Calculated properties

Q: What does r2SCAN with spin–orbit coupling give for electron transport in MoO3 (Pc, no. 7)?
A: The thermopower at 300 K for a doping level of 1e+18 cm⁻³ is -666 uV/K, the thermopower at 300 K for a doping level of 1e+19 cm⁻³ is -468 uV/K, the thermopower at 300 K for a doping level of 1e+20 cm⁻³ is -276 uV/K and the thermopower at 300 K for a doping level of 1e+21 cm⁻³ is -117 uV/K.

Task: estimate the HSE06 with spin–orbit coupling result for electron transport in GaNbO4 (C2/m, no. 12).
Answer: thermopower at 300 K for a doping level of 1e+18 cm⁻³ -658 uV/K, thermopower at 300 K for a doping level of 1e+19 cm⁻³ -460 uV/K, thermopower at 300 K for a doping level of 1e+20 cm⁻³ -262 uV/K and thermopower at 300 K for a doping level of 1e+21 cm⁻³ -80 uV/K

Task: estimate the HSE06 with spin–orbit coupling result for electron transport in Bi2O3 (P21/c, no. 14).
Answer: thermopower at 300 K for a doping level of 1e+18 cm⁻³ -625 uV/K, thermopower at 300 K for a doping level of 1e+19 cm⁻³ -427 uV/K, thermopower at 300 K for a doping level of 1e+20 cm⁻³ -236 uV/K and thermopower at 300 K for a doping level of 1e+21 cm⁻³ -71 uV/K

Q: What does HSE06 with spin–orbit coupling give for electron transport in Cu2MgSiTeSe3 (Cm, no. 8)?
A: The thermopower at 300 K for a doping level of 1e+18 cm⁻³ is -273 uV/K, the thermopower at 300 K for a doping level of 1e+19 cm⁻³ is -108 uV/K and the thermopower at 300 K for a doping level of 1e+20 cm⁻³ is -49 uV/K.